amorphous InGaZnO4 (cooled at 270 K/ps), O atom (neighbours Ga at 1.82 Å (which has 4 O), Ga at 1.87 Å (5 O), In at 2.17 Å (6 O)), defect-free, quenched sample 2, rearranged to a lower form, 1 eV broadening, energy scale calibrated to ZnO's measured peak; r2SCAN with a full core hole (remark: such values missed their lab check; a learned potential made the glass); onset of the O K-edge absorption (where the cross-section reaches 0.25 Mb) 532.40 eV; centroid of the O K-edge absorption (over 528 to 548 eV) 538.42 eV; peak energy of the O K-edge absorption (1st of 2 peaks) 535.2 eV; peak energy of the O K-edge absorption (2nd of 2 peaks) 542.9 eV